We ran rev-vdW-DF2 on H₂* → 2 H* on O-precovered Mo(321) (10.8 O/nm²) (periodic surface cell of 1.11 square nanometres) and found that its H···H distance in the TS, breaking bond is 1.19 Å, its ν_imag of the transition state (magnitude, slab frozen) is 912 1/cm and its Bader charge on the adsorbate in the transition state (net) is -0.26 e.

We ran rev-vdW-DF2 on the reaction H2* + Br* → HBr* + H* on Si-terminated hexagonal MoSi2(10-11) (remark: DFT didn't follow the whole path) and found that its H···H distance in the TS, breaking bond is 1.08 Å, its TS H···Br distance (bond formation) is 1.70 Å, its ν_imag of the transition state (magnitude, slab frozen) is 650 1/cm, its Bader charge on the adsorbate in the transition state (net) is -0.49 e and its change in forward activation energy on including zero-point energy is -0.05 eV.

When the reaction H2* → 2 H* on Rh(111) precovered with 9.9 O per nm² (1.01 nm² cell) is calculated with rev-vdW-DF2 (remark: the layer rearranges into a higher form than its reference, and a lower one may exist; the search may have missed a lower arrangement of the layer; getting through the layer probably has a higher barrier), the H···H distance in the TS, breaking bond is 1.24 Å, the ν_imag of the transition state (magnitude, slab frozen) is 751 1/cm, the Bader charge on the adsorbate in the transition state (net) is 0.03 e and the change in forward activation energy on including zero-point energy is -0.01 eV.

We ran rev-vdW-DF2 on the reaction H2* + Cl* → HCl* + H* on Mo/N-terminated β-Mo2N(001) and found that its H···H distance in the TS, breaking bond is 2.20 Å, its TS H···Cl distance (bond formation) is 1.32 Å, its ν_imag of the transition state (magnitude, slab frozen) is 238 1/cm, its Bader charge on the adsorbate in the transition state (net) is -0.46 e and its change in forward activation energy on including zero-point energy is -0.12 eV.

When H₂ dissociation (H₂* → 2 H*) on Ru(101̄5) with 5.9 preadsorbed C₂H₅ per nm² (periodic surface cell of 1.35 square nanometres) is calculated with rev-vdW-DF2 (remark: the barrier may be too high, as the path starts above the reactants' lowest state; counts from the reactant's rearranged layer; the top may be too high, as its layer is in a higher form than the reactant's; the search may have missed a lower arrangement of the layer), the H···H distance in the TS, breaking bond is 1.02 Å, the ν_imag of the transition state (magnitude, slab frozen) is 274 1/cm, the Bader charge on the adsorbate in the transition state (net) is -0.11 e and the change in forward activation energy on including zero-point energy is -0.06 eV.

When the reaction H2* + Cl* → HCl* + H* on Si-terminated PtSi(011) (axes b < a < c) is calculated with rev-vdW-DF2, the H···H distance in the TS, breaking bond is 1.11 Å, the TS H···Cl distance (bond formation) is 1.52 Å, the ν_imag of the transition state (magnitude, slab frozen) is 745 1/cm, the Bader charge on the adsorbate in the transition state (net) is -0.64 e and the change in forward activation energy on including zero-point energy is 0.00 eV.

When the reaction H2* + I* → HI* + H* on Al-terminated Al3Ti(110) is calculated with rev-vdW-DF2, the H···H distance in the TS, breaking bond is 2.23 Å, the TS H···I distance (bond formation) is 1.66 Å, the ν_imag of the transition state (magnitude, slab frozen) is 121 1/cm, the Bader charge on the adsorbate in the transition state (net) is -0.90 e and the change in forward activation energy on including zero-point energy is -0.02 eV.